Simulation summary

Within r2SCAN on HSE06 geometries, the Y(Zr)–H(i) center in monoclinic ZrO2 (P2_1/c) (charge -1, spin 1/2, about C1 symmetry, nucleus: Zr with 7 O at 2.08 to 2.26 Å, 3.24 Å from the atom with the most spin) (remark: not checked against measurements; this charge is never the stable one) is found to have a CQ(⁹¹Zr) of -14.0 MHz.